compound; symmetry; functional; remark; largest spin moment on one atom [μB]
Ba2CrNbO6; Fm-3m; LAK; not the ground state; 2.790